r2SCAN meta-GGA run on a-InGaZnO4 at a low density of 5.24 g/cm³, O atom (bonded to 2 In, 1 Ga and 1 Zn; 2.79 Å from the defect) at an O vacancy (charge +2; the missing O was bonded to 2 In and 2 Zn; nearest metals Zn at 2.3 Å, In at 2.5 Å, Zn at 3.1 Å, Ga at 3.3 Å and In at 3.3 Å) (remark: not checked against measurements; a learned potential made the glass; without the cell's charged background, about 0.2 eV higher per unit of positive charge; with the core hole its sign may differ) finished: ΔEB(O 1s, initial state) with respect to the pristine-film O average = 0.57 eV, O 1s BE shift (initial state only, same atom, defective minus pristine) = 0.06 eV